Simulation summary

Al3GaN4, two-dimensional structure by PBE -> nearest-neighbor distance averaged over all atoms 1.813 Å, thickness d from the bottommost to the topmost atom 0.000 Å, cell length a 6.302 Å, mean interatomic distance between aluminum and its 3 nearest neighbouring atoms 1.808 Å, mean interatomic distance between gallium and its 3 nearest neighbouring atoms 1.855 Å
Si2CGe(11-20) [R3m], 10.0 Å thick by PBEsol -> nearest-neighbor distance averaged over all atoms 2.020 Å, film thickness t from the outermost nuclear positions 10.22 Å, minimum nearest-neighbour distance 1.833 Å
4H-SnSe2 [P63mc], sheet, 3 layers by PBE+D3(BJ) -> nearest-neighbor distance averaged over all atoms 2.726 Å, thickness d from the bottommost to the topmost atom 15.27 Å, average interlayer distance d 6.037 Å
MnP-type PtGe(0 1 0), 7.4 Å thick by PBEsol -> nearest-neighbor distance averaged over all atoms 2.462 Å, film thickness t from the outermost nuclear positions 5.708 Å, minimum nearest-neighbour distance 2.434 Å
MgFeF4(0 1 0) [Cmmm], 10.2 Å thick by PBEsol -> nearest-neighbor distance averaged over all atoms 1.969 Å, film thickness t from the outermost nuclear positions 9.579 Å, minimum nearest-neighbour distance 1.904 Å
Ti4O5(1 0 0) [I4/m], 9.9 Å thick by PBE -> nearest-neighbor distance averaged over all atoms 1.999 Å, film thickness t from the outermost nuclear positions 9.171 Å, minimum nearest-neighbour distance 1.896 Å
Li2AuGa(1 1 0) [F-43m], 6.5 Å thick by r2SCAN -> nearest-neighbor distance averaged over all atoms 2.580 Å, film thickness t from the outermost nuclear positions 4.782 Å, minimum nearest-neighbour distance 2.497 Å
WMoS4 [Cm], two-dimensional structure, layer count 1 by PBE+D3(BJ) -> nearest-neighbor distance averaged over all atoms 2.405 Å, thickness d from the bottommost to the topmost atom 3.145 Å, cell length a 3.156 Å, lattice constant b 5.467 Å
RhCo(11-20) [P-6m2], 6.5 Å thick by PBEsol -> nearest-neighbor distance averaged over all atoms 2.447 Å, film thickness t from the outermost nuclear positions 5.185 Å, minimum nearest-neighbour distance 2.366 Å
NiCu, film, in (100) orientation,, film thickness ~8 Å, {111}-oriented with respect to the parent cubic axes, Ag in place of the outermost Cu by PBEsol -> nearest-neighbor distance averaged over all atoms 2.424 Å, thickness d from the bottommost to the topmost atom 7.488 Å, substituent–host nearest-neighbor distance in the film 2.661 Å
NbC [F-43m], (110) surface, 3.4 Å film by PBE -> nearest-neighbor distance averaged over all atoms 2.013 Å, film thickness t from the outermost nuclear positions 1.742 Å, minimum nearest-neighbour distance 2.013 Å
HfTa2Nb2C5(0 1 0) [Imm2], 6.7 Å thick by PBEsol -> nearest-neighbor distance averaged over all atoms 2.164 Å, film thickness t from the outermost nuclear positions 4.611 Å, minimum nearest-neighbour distance 2.067 Å